Calculated properties

| Formula | System | Theory | Remark | Result |
|---|---|---|---|---|
| single gas-phase pair of neutral He and Be atoms | lowest electronic state found, head-on collision, vs. center-of-mass energy | scalar-relativistic LDA | not checked against measurements | minimum interatomic separation R_min in a collision at 1 eV 1.597 Å; minimum interatomic separation R_min in a collision at 3 eV 1.109 Å; minimum interatomic separation R_min in a collision at 10 eV 0.783 Å; minimum interatomic separation R_min in a collision at 30 eV 0.561 Å; minimum interatomic separation R_min in a collision at 100 eV 0.3441 Å; minimum interatomic separation R_min in a collision at 300 eV 0.1823 Å |
| single gas-phase pair of neutral Sr and Hf atoms | lowest electronic state found, head-on collision, vs. center-of-mass energy | scalar-relativistic MP2 | not checked against measurements | minimum interatomic separation R_min in a collision at 300 eV 0.933 Å; minimum interatomic separation R_min in a collision at 1000 eV 0.689 Å; minimum interatomic separation R_min in a collision at 3000 eV 0.510 Å |
| single gas-phase pair of neutral Si and Cl atoms | lowest electronic state found, head-on collision, vs. center-of-mass energy | scalar-relativistic PBE0 | not checked against measurements | minimum interatomic separation R_min in a collision at 1000 eV 0.4219 Å; minimum interatomic separation R_min in a collision at 3000 eV 0.2563 Å |
| single gas-phase pair of neutral Zn and Pd atoms | lowest electronic state found, head-on collision, vs. center-of-mass energy | scalar-relativistic PBE0 | not checked against measurements | minimum interatomic separation R_min in a collision at 1 eV 1.861 Å; minimum interatomic separation R_min in a collision at 3 eV 1.748 Å; minimum interatomic separation R_min in a collision at 10 eV 1.560 Å; minimum interatomic separation R_min in a collision at 30 eV 1.345 Å; minimum interatomic separation R_min in a collision at 100 eV 1.085 Å; minimum interatomic separation R_min in a collision at 300 eV 0.844 Å |
| single gas-phase pair of neutral P and Ba atoms | lowest electronic state found, head-on collision, vs. center-of-mass energy | scalar-relativistic ωB97M-V | not checked against measurements | minimum interatomic separation R_min in a collision at 1 eV 2.001 Å; minimum interatomic separation R_min in a collision at 3 eV 1.886 Å; minimum interatomic separation R_min in a collision at 10 eV 1.675 Å; minimum interatomic separation R_min in a collision at 30 eV 1.430 Å; minimum interatomic separation R_min in a collision at 100 eV 1.129 Å; minimum interatomic separation R_min in a collision at 300 eV 0.832 Å |
| an isolated pair of neutral Al and V atoms | lowest electronic state found, head-on collision, by centre-of-mass energy | scalar-relativistic PBE0 | not checked against measurements | minimum interatomic separation R_min in a collision at 1000 eV 0.4299 Å; minimum interatomic separation R_min in a collision at 3000 eV 0.2787 Å |
| an isolated pair of neutral N and Cl atoms | lowest electronic state found, head-on collision, by centre-of-mass energy | scalar-relativistic Hartree-Fock | not checked against measurements | minimum interatomic separation R_min in a collision at 1000 eV 0.3236 Å; minimum interatomic separation R_min in a collision at 3000 eV 0.1932 Å |
| an isolated pair of neutral K and Br atoms | lowest electronic state found, head-on collision, by centre-of-mass energy | scalar-relativistic Hartree-Fock | not checked against measurements | minimum interatomic separation R_min in a collision at 1000 eV 0.537 Å; minimum interatomic separation R_min in a collision at 3000 eV 0.3652 Å |
| system of two uncharged Rb atoms in free space | lowest electronic state found, head-on collision, vs. center-of-mass energy | scalar-relativistic LDA | not checked against measurements | minimum interatomic separation R_min in a collision at 1000 eV 0.629 Å; minimum interatomic separation R_min in a collision at 3000 eV 0.4464 Å |
| an isolated pair of neutral Ga and Y atoms | lowest electronic state found, head-on collision, by centre-of-mass energy | scalar-relativistic PBE0 | not checked against measurements | minimum interatomic separation R_min in a collision at 1 eV 2.082 Å; minimum interatomic separation R_min in a collision at 3 eV 1.921 Å; minimum interatomic separation R_min in a collision at 10 eV 1.650 Å; minimum interatomic separation R_min in a collision at 30 eV 1.375 Å; minimum interatomic separation R_min in a collision at 100 eV 1.080 Å; minimum interatomic separation R_min in a collision at 300 eV 0.829 Å |
| single gas-phase pair of neutral O and K atoms | lowest electronic state found, head-on collision, vs. center-of-mass energy | scalar-relativistic LDA | not checked against measurements | minimum interatomic separation R_min in a collision at 1000 eV 0.3486 Å; minimum interatomic separation R_min in a collision at 3000 eV 0.2135 Å |
| single gas-phase pair of neutral F and Ti atoms | lowest electronic state found, head-on collision, vs. center-of-mass energy | scalar-relativistic r2SCAN | not checked against measurements; r2SCAN's free Ti atom has a configuration that isn't the lowest in CCSD(T) | minimum interatomic separation R_min in a collision at 1 eV 1.298 Å; minimum interatomic separation R_min in a collision at 3 eV 1.256 Å; minimum interatomic separation R_min in a collision at 10 eV 1.151 Å; minimum interatomic separation R_min in a collision at 30 eV 0.982 Å; minimum interatomic separation R_min in a collision at 100 eV 0.755 Å |
| single gas-phase pair of neutral Cr and Cs atoms | lowest electronic state found, head-on collision, vs. center-of-mass energy | scalar-relativistic LDA | not checked against measurements | minimum interatomic separation R_min in a collision at 1 eV 2.156 Å; minimum interatomic separation R_min in a collision at 3 eV 1.955 Å; minimum interatomic separation R_min in a collision at 10 eV 1.682 Å; minimum interatomic separation R_min in a collision at 30 eV 1.414 Å; minimum interatomic separation R_min in a collision at 100 eV 1.118 Å; minimum interatomic separation R_min in a collision at 300 eV 0.866 Å |
| single gas-phase pair of neutral Ca and Sr atoms | lowest electronic state found, head-on collision, vs. center-of-mass energy | scalar-relativistic LDA | not checked against measurements | minimum interatomic separation R_min in a collision at 1000 eV 0.554 Å; minimum interatomic separation R_min in a collision at 3000 eV 0.3811 Å |
| single gas-phase pair of neutral Mn and Se atoms | lowest electronic state found, head-on collision, vs. center-of-mass energy | scalar-relativistic ωB97M-V | not checked against measurements | minimum interatomic separation R_min in a collision at 1 eV 1.744 Å; minimum interatomic separation R_min in a collision at 3 eV 1.662 Å; minimum interatomic separation R_min in a collision at 10 eV 1.495 Å; minimum interatomic separation R_min in a collision at 30 eV 1.278 Å; minimum interatomic separation R_min in a collision at 100 eV 1.016 Å; minimum interatomic separation R_min in a collision at 300 eV 0.788 Å |
| single gas-phase pair of neutral H and Cl atoms | lowest electronic state found, head-on collision, vs. center-of-mass energy | scalar-relativistic CCSD(T) | not checked against measurements | minimum interatomic separation R_min in a collision at 1000 eV 0.1215 Å; minimum interatomic separation R_min in a collision at 3000 eV 0.0567 Å |
| single gas-phase pair of neutral Ru and Os atoms | lowest electronic state found, head-on collision, vs. center-of-mass energy | scalar-relativistic Hartree-Fock | not checked against measurements; lacks spin-orbit coupling, which matters here | minimum interatomic separation R_min in a collision at 10 eV 1.673 Å; minimum interatomic separation R_min in a collision at 30 eV 1.414 Å; minimum interatomic separation R_min in a collision at 100 eV 1.172 Å |
| single gas-phase pair of neutral K and Mn atoms | lowest electronic state found, head-on collision, vs. center-of-mass energy | scalar-relativistic LDA | not checked against measurements | minimum interatomic separation R_min in a collision at 1000 eV 0.4855 Å; minimum interatomic separation R_min in a collision at 3000 eV 0.3255 Å |
| single gas-phase pair of neutral As and Hf atoms | lowest electronic state found, head-on collision, vs. center-of-mass energy | scalar-relativistic PBE0 | not checked against measurements | minimum interatomic separation R_min in a collision at 300 eV 0.895 Å; minimum interatomic separation R_min in a collision at 1000 eV 0.666 Å; minimum interatomic separation R_min in a collision at 3000 eV 0.4898 Å |
| single gas-phase pair of neutral Mg and Ni atoms | lowest electronic state found, head-on collision, vs. center-of-mass energy | scalar-relativistic MP2 | not checked against measurements; less sure, as one determinant describes the pair poorly | minimum interatomic separation R_min in a collision at 30 eV 1.113 Å |
| single gas-phase pair of neutral In and Ta atoms | lowest electronic state found, head-on collision, vs. center-of-mass energy | scalar-relativistic Hartree-Fock | not checked against measurements; lacks spin-orbit coupling, which matters here | minimum interatomic separation R_min in a collision at 1 eV 2.290 Å; minimum interatomic separation R_min in a collision at 3 eV 2.113 Å; minimum interatomic separation R_min in a collision at 10 eV 1.844 Å; minimum interatomic separation R_min in a collision at 30 eV 1.555 Å; minimum interatomic separation R_min in a collision at 100 eV 1.240 Å |
| an isolated pair of neutral V and Nb atoms | lowest electronic state found, head-on collision, by centre-of-mass energy | scalar-relativistic ωB97M-V | not checked against measurements | minimum interatomic separation R_min in a collision at 1 eV 1.577 Å; minimum interatomic separation R_min in a collision at 3 eV 1.510 Å; minimum interatomic separation R_min in a collision at 10 eV 1.378 Å; minimum interatomic separation R_min in a collision at 30 eV 1.215 Å; minimum interatomic separation R_min in a collision at 100 eV 0.999 Å; minimum interatomic separation R_min in a collision at 300 eV 0.799 Å |
| single gas-phase pair of neutral Fe and Cs atoms | lowest electronic state found, head-on collision, vs. center-of-mass energy | scalar-relativistic CCSD(T) | not checked against measurements; less sure, as one determinant describes the pair poorly | minimum interatomic separation R_min in a collision at 3 eV 1.966 Å; minimum interatomic separation R_min in a collision at 10 eV 1.652 Å |
| single gas-phase pair of neutral O and Pd atoms | lowest electronic state found, head-on collision, vs. center-of-mass energy | scalar-relativistic LDA | not checked against measurements | minimum interatomic separation R_min in a collision at 1000 eV 0.4498 Å; minimum interatomic separation R_min in a collision at 3000 eV 0.2926 Å |